| crystal | case | theory | remark | ⁶⁷Zn quadrupole coupling constant (C_Q) [MHz] |
|---|---|---|---|---|
| a-InGaZnO₄ model prepared by cooling at 270 K/ps | Zn atom (bonded to 4 O at 1.91 to 2.08 Å), pristine structure from quench run 6 | HSE06 on r2SCAN geometries | such values missed their lab check; a learned potential made the glass; the sign means little, as η is near 1 | -19.5 |